First-principles data

Calculations on orthorhombic ordered Si<sub>0.125</sub>Ge<sub>0.875</sub> (Amm2, orthorhombic) (under +2.4% shear between [100] and [010]) with DFT (PBE) yield a mean distance to the nearest neighbour of 2.459 Å, a shortest distance from Ge to its first shell of neighbours of 2.440 Å and a longest distance from Ge to its first shell of neighbours of 2.498 Å.

Calculations on orthorhombic KLaTi<sub>2</sub>O<sub>6</sub> (Pmm2, orthorhombic) with DFT (r2SCAN) (remark: doubtful) yield a mean distance to the nearest neighbour of 2.081 Å.

Calculations on a sheet of InGaS2 (+1% uniaxial strain along a shortest lattice vector, other dimensions held) with DFT (PBE) yield a mean distance to the nearest neighbour of 2.400 Å, a height between the outermost atoms of 4.966 Å and a longest distance from Ga to its first shell of neighbours of 2.658 Å.

With DFT (PBE), we obtain for cubic AlSb (F-43m, cubic) (lattice fixed to that of GaSb) a mean distance to the nearest neighbour of 2.691 Å and a mean distance from the Al site to its 4 nearest neighbours of 2.691 Å.

With DFT (PBEsol), we obtain for monoclinic HfO<sub>2</sub> (P2<sub>1</sub>/c, monoclinic) (+4.5% biaxial (001) strain at constant perpendicular cell length) a mean distance to the nearest neighbour of 2.104 Å, a shortest distance from Hf to its first shell of neighbours of 2.080 Å and a longest distance from Hf to its first shell of neighbours of 2.408 Å.

Calculations on tetragonal WCu (P4/nmm, tetragonal) (lattice fixed to that of TiCu) with DFT (r2SCAN) yield a mean distance to the nearest neighbour of 2.563 Å and a mean distance from the W site to its 14 nearest neighbours of 2.834 Å.

With DFT (PBEsol), we obtain for tetragonal Ga<sub>5</sub>InN<sub>6</sub> (P4/mmm, tetragonal) (lattice fixed to that of Sc<sub>5</sub>InN<sub>6</sub>) a mean distance to the nearest neighbour of 2.129 Å and a mean distance from the Ga site to its 6 nearest neighbours of 2.234 Å.

Calculations on tetragonal Sr<sub>2</sub>ZrSnO<sub>6</sub> (P4/m, tetragonal) (+1% biaxial (110) strain at constant perpendicular cell length) with DFT (PBEsol) yield a mean distance to the nearest neighbour of 2.186 Å, a shortest distance from Sn to its first shell of neighbours of 2.051 Å and a longest distance from Sn to its first shell of neighbours of 2.099 Å.

Calculations on a sheet of Bi2S3 with DFT (PBE) yield a mean distance to the nearest neighbour of 2.797 Å, a height between the outermost atoms of 6.639 Å, a lattice constant a of 4.050 Å and a mean distance from the S site to its first shell of neighbours of 2.873 Å.

Calculations on Cu2InAlO4 (P-3m1) (+1.6% biaxial strain in the (0001) plane, other dimensions held) with DFT (PBEsol) yield a mean distance to the nearest neighbour of 1.905 Å, a shortest distance from Al to its first shell of neighbours of 2.012 Å and a longest distance from Al to its first shell of neighbours of 2.012 Å.

Calculations on hexagonal InP (P6<sub>3</sub>mc, hexagonal) (lattice fixed to that of InAs) with DFT (PBE) yield a mean distance to the nearest neighbour of 2.676 Å and a mean distance from the P site to its 4 nearest neighbours of 2.680 Å.

Calculations on trigonal ScGe<sub>2</sub>SbTe<sub>5</sub> (P3m1, trigonal) (-3% biaxial (0001) strain at constant perpendicular cell length) with rev-vdW-DF2 yield a mean distance to the nearest neighbour of 2.887 Å, a shortest distance from Sb to its first shell of neighbours of 2.937 Å and a longest distance from Sb to its first shell of neighbours of 3.220 Å.

With DFT (PBEsol), we obtain for 4H-SiC (+1% biaxial (0001) strain at constant perpendicular cell length) a mean distance to the nearest neighbour of 1.897 Å, a shortest distance from Si to its first shell of neighbours of 1.895 Å and a longest distance from Si to its first shell of neighbours of 1.902 Å.

With DFT (PBE), we obtain for Hf2Ti3O10 (R-3m) (on the lattice of Hf2Zr3O10) a mean distance to the nearest neighbour of 2.148 Å and a mean distance from the Ti site to its 8 nearest neighbours of 2.175 Å.

With DFT (PBEsol), we obtain for rock salt GeSe (Fm-3m, cubic) (+3% biaxial (001) strain at constant perpendicular cell length) a mean distance to the nearest neighbour of 2.779 Å, a shortest distance from Se to its first shell of neighbours of 2.779 Å and a longest distance from Se to its first shell of neighbours of 2.862 Å.

With DFT (PBEsol), we obtain for monoclinic Fe<sub>5</sub>CoNi<sub>4</sub> (P2/m, monoclinic) (+1% biaxial (001) strain at constant perpendicular cell length) a mean distance to the nearest neighbour of 2.474 Å, a shortest distance from Ni to its first shell of neighbours of 2.472 Å and a longest distance from Ni to its first shell of neighbours of 2.512 Å.